DFT results

amorphous Hf0.73Si0.27O2 was studied in r2SCAN+rVV10 (remark: a learned potential made the glass), where its average Hf Born effective charge Z* equals 4.82 e, its average O Born effective charge Z* equals -2.23 e and its average Si Born effective charge Z* equals 3.53 e. Within r2SCAN+rVV10, amorphous Al29Ti27Zr25Hf19 oxide (remark: a learned potential made the glass) is found to have an average Al Born effective charge Z* of 3.10 e, an average Hf Born effective charge Z* of 4.98 e, an average O Born effective charge Z* of -2.36 e, an average Ti Born effective charge Z* of 4.62 e and an average Zr Born effective charge Z* of 5.11 e. Within r2SCAN+rVV10, amorphous Hf0.59Si0.41O2 (remark: a learned potential made the glass) is found to have an average Hf Born effective charge Z* of 4.67 e, an average O Born effective charge Z* of -2.09 e and an average Si Born effective charge Z* of 3.51 e. amorphous Sn80Si12Al8 oxide was studied in r2SCAN+rVV10 (remark: a learned potential made the glass), where its average Al Born effective charge Z* equals 3.02 e, its average O Born effective charge Z* equals -2.01 e, its average Si Born effective charge Z* equals 3.41 e and its average Sn Born effective charge Z* equals 4.12 e. amorphous silicon oxynitride (N/(N+O) = 0.49) was studied in r2SCAN+rVV10 (remark: a learned potential made the glass), where its average N Born effective charge Z* equals -2.17 e, its average O Born effective charge Z* equals -1.85 e and its average Si Born effective charge Z* equals 3.22 e. amorphous Hf0.59Al0.41O1.79 was studied in r2SCAN+rVV10 (remark: a learned potential made the glass), where its average Al Born effective charge Z* equals 3.00 e, its average Hf Born effective charge Z* equals 4.86 e and its average O Born effective charge Z* equals -2.28 e. Within r2SCAN+rVV10, amorphous Al51Ca49 oxide (remark: a learned potential made the glass) is found to have an average Al Born effective charge Z* of 2.49 e, an average Ca Born effective charge Z* of 2.31 e and an average O Born effective charge Z* of -1.91 e. Within r2SCAN+rVV10, amorphous hafnium lutetium oxynitride (Lu/(Hf+Lu) = 0.17, N/(N+O) = 0.5) (remark: a learned potential made the glass) is found to have an average Hf Born effective charge Z* of 4.83 e, an average Lu Born effective charge Z* of 3.78 e, an average N Born effective charge Z* of -3.32 e and an average O Born effective charge Z* of -2.74 e.